Simulation summary

Q: What does AM05 give for the neutral V(Pt) defect (next to 4 In and 8 Pt) in In1 Pt6 W1 (#123) (calculated in a cell of 32 atoms)?
A: The electronic DOS in a window of about ±0.4 eV centered on the Fermi energy is 0.652 states/eV per atom.

Q: What does mBEEF give for Ge2 La2 Mg1 (#127)?
A: The electronic DOS in a window of about ±0.4 eV centered on the Fermi energy is 0.337 states/eV per atom.

Q: What does GAM give for Ba2 Mg1 Sr8 (#12)?
A: The electronic DOS in a window of about ±0.4 eV centered on the Fermi energy is 1.414 states/eV per atom.

Q: What does PBEsol give for Fe4 Mn1 Ni1 Pt4 (#99) (remark: not the ground state)?
A: The electronic DOS in a window of about ±0.4 eV centered on the Fermi energy is 0.836 states/eV per atom, the spin polarization around the Fermi energy is -26.68 %, the GH is 104.3 GPa, the Hill Young's modulus EH is 270.3 GPa, the C11 is 417.8 GPa and the C12 is 80.42 GPa.

Q: What does HSEsol give for the neutral Ne(i) defect in Pd2 Se3 Sn1 (#147) (calculated in a cell of 36 atoms)?
A: The electronic DOS in a window of about ±0.4 eV centered on the Fermi energy is 0.419 states/eV per atom.

Task: estimate the r2SCAN result for Pd7InBi2Te2 (I4/mmm).
Answer: electronic DOS in a window of about ±0.4 eV centered on the Fermi energy 0.393 states/eV per atom

Q: What does PBEsol give for La2Pt3AuAl4 (P-4m2)?
A: The electronic DOS in a window of about ±0.4 eV centered on the Fermi energy is 0.697 states/eV per atom.

Task: estimate the TM result for the Ta(W) defect in B2 WMo (sublattice concentration 1/16).
Answer: electronic DOS in a window of about ±0.4 eV centered on the Fermi energy 0.512 states/eV per atom